Ca-Ga-Al compound CaGa2Al (space group No. 63) by r2SCAN → maximum ρλ over the transport axes 20.5 ×10⁻¹⁶ Ω m²
Pt-Cu-Al compound PtCuAl (space group No. 43) by r2SCAN → maximum ρλ over the transport axes 34.1 ×10⁻¹⁶ Ω m²